Within rev-vdW-DF2, PtHo₂Br₂ (#166) is found to have a formation energy per atom of -1.55 eV atom⁻¹.